| compound | space group | case | functional | bandgap of the input band structure (HSE06 with spin-orbit coupling, negative if the bands overlap) [eV] |
|---|---|---|---|---|
| PbTe | P63/mmc, no. 194 | temperature: 600, bands: hse06, doping: 20 | r2SCAN's bands fitted to HSE06's (with spin-orbit coupling) | 0.07 |
| BiBa2I | R-3m, no. 166 | temperature: 600, bands: hse06, doping: 20 | r2SCAN's bands fitted to HSE06's (with spin-orbit coupling) | 0.88 |